DFT results

PW91 predicts that a zirconium-on-lutetium substitution (Zr(Lu)) in CsCl-type LuAu (25% Zr) has a D(E) averaged from about 0.4 eV below to about 0.4 eV above EF of 0.731 states/eV per atom.

PBEsol gives the (11-20) surface of ZnSnSb2 (space group R3m) (6.7 Å film) a mean NN distance of 2.680 Å, a distance between the top and bottom atomic planes of the slab of 4.984 Å and a shortest interatomic distance of 2.586 Å.

HSE06@PBE predicts that a neutral Be vacancy in KBe2BO3F2 (space group R32) (36-atom cell) has a calculated HOMO-LUMO gap of 4.082 eV.

PBEsol gives a hafnium substitutional (Hf(Sc)) in fcc Sc (1 in 27) a D(E) averaged from about 0.4 eV below to about 0.4 eV above EF of 1.728 states/eV per atom.

PBE predicts that a fluorine-on-oxygen substitution (F(O)) (site 3 of 4) in trigonal Cd4GeSiO8 (space group P3m1) (6.25% F) has a calculated largest energy gap near the Fermi level of 0.894 eV and a calculated HOMO-LUMO gap of 0.000 eV.

SCC-DFTB (tight binding) predicts that the (0001) face of hcp Ag (14.5 Å film) has a surface formation energy of 1.1 J/m^2. When Ag (Fm-3m) is measured, the mean surface energy is 1.13 J/m² (solid-vapor).

r²SCAN predicts that a neutral Ca-on-Hf antisite in CaMgHf2P4 (space group P4/mmm) (64-atom cell, from the pure elements) (remark: doubtful) has a formation enthalpy of 0.7 eV.

PBE predicts that the (0 1 0) face of orthorhombic Nb3TiO8 (space group Cmmm) (6.9 Å film) has a D(E) averaged from about 0.2 eV below to about 0.2 eV above EF of 0.707 states/eV per atom.

PBE+D3(BJ) predicts that a sheet of InSbTe3 (space group R3m) (3 layers) (remark: doubtful) has an electron work function of 5.1 eV.

PBE gives a neutral oxygen interstitial (O(i)) in rhombohedral ScGaN2 (space group R-3m) (28-atom cell, from the pure elements) a formation enthalpy of 0.8 eV.

SCAN predicts that a neutral Li-on-Y antisite in monoclinic LiYO2 (space group P21/c) (32-atom cell) has a net μ_spin per cell of 1.999 μ_B and a maximum local spin moment of 0.381 μ_B.

PBE predicts that a free-standing 2D crystal of Sb2Se2Te (under -1.5% of biaxial strain in its plane) has a cell length a of 4.078 Å and a height difference Δz between the highest and lowest atoms of 7.112 Å.